Calculated properties

compound & case & theory & bond length F-Si (at the defect, 64-site cell, one k-point) [Å] \\
\hline
c-elemental silicon & fluorine–tellurium complex ($\mathrm{F_{i}}$–$\mathrm{Te_{Si}}$), q = +1, C3v & RPBE at r²SCAN's lattice & 1.744 \\